Computed values

r²SCAN on HSE06 geometries run on gallium nitride, F_N, charge +1, spin 1/2, about Cs symmetry, nucleus: Ga with 3 N at 1.90 to 1.91 Å and 1 F at 2.07 Å, 3.44 Å from the atom with the most spin, mean of 2 alike (remark: this charge is never the stable one; the isotropic part lacks core polarization; in a test radical the isotropic part was over 25% off the all-electron value) finished: gallium-69 contact hyperfine constant = 69.6 MHz, dipolar hyperfine coupling T(⁶⁹Ga) (A∥ = A_iso + 2T) = 8.28 MHz
HSE06 hybrid DFT run on beta-gallium oxide (C2/m), Co_Ga, charge -1, spin 3/2, on the Ga site with 6 O at a mean 2.00 Å, about Cs symmetry, nucleus: Ga with 4 O at 1.84 Å, 3.44 Å from the atom with the most spin, mean of 2 alike (remark: the isotropic part lacks core polarization) finished: gallium-69 contact hyperfine constant = 2.52 MHz, dipolar hyperfine coupling T(⁶⁹Ga) (A∥ = A_iso + 2T) = 0.36 MHz
HSE06 hybrid DFT run on monoclinic IGZO (P2/m), V_Ga, Ga and Zn ordered in rows, charge -2, spin 1/2, about Cs symmetry, nucleus: Ga with 5 O at 1.82 to 2.18 Å, 3.92 Å from the atom with the most spin, mean of 2 alike (remark: this charge is never the stable one; a lower, rearranged state exists; the state is in doubt; the isotropic part lacks core polarization) finished: gallium-69 contact hyperfine constant = -5.30 MHz, dipolar hyperfine coupling T(⁶⁹Ga) (A∥ = A_iso + 2T) = 0.73 MHz
DD-PBE0 on HSE06 geometries run on gallium phosphide, V_Ga, charge -2, spin 1/2, about C3v symmetry, nucleus: Ga with 4 P at 2.32 to 2.39 Å, 4.48 Å from the atom with the most spin, mean of 6 alike (remark: the isotropic part lacks core polarization) finished: gallium-69 contact hyperfine constant = -7.89 MHz, dipolar hyperfine coupling T(⁶⁹Ga) (A∥ = A_iso + 2T) = -0.21 MHz
PBEsol on HSE06 geometries run on zinc-blende GaAs (F-43m), vacancy of As next to interstitial H, charge +1, spin 1/2, about Cs symmetry, nucleus: Ga with 4 As at 2.45 to 2.46 Å, 4.08 Å from the atom with the most spin (remark: this charge is never the stable one; the isotropic part lacks core polarization) finished: gallium-69 contact hyperfine constant = 87.7 MHz, dipolar hyperfine coupling T(⁶⁹Ga) (A∥ = A_iso + 2T) = 5.55 MHz